PBEsol gives the band of the bend of OH bonded to Si (one mode per cell) at the reacting site after the step O-H* + O-SiMe2(NMe2)* → (O)2SiMe2* + HNMe2 (earlier: SiMe2(NMe2)2 binds at O-H and loses NMe2 as HNMe2) on amorphous SiO2 with 4.1 OH/nm² (1.5 nm² supercell) (remark: such values missed their lab check in r2SCAN+rVV10; one small patch, and a learned potential made the glass; the product may have lower forms) a harmonic wavenumber of 831 cm-1.